HSE06 predicts that a W interstitial in baddeleyite-type hafnium(IV) oxide (charge -3, spin 1/2, about C1 symmetry, nucleus: Hf with 7 O at 2.05 to 2.24 Å, 4.4 Å from the atom with the most spin) (remark: hardly checked against measurements for such a metal; this charge is never the stable one; the isotropic part lacks core polarization) has an isotropic ¹⁷⁷Hf hyperfine coupling a of 12.0 MHz and an axial ¹⁷⁷Hf hyperfine coupling b (A∥ = a + 2b) of 0.70 MHz.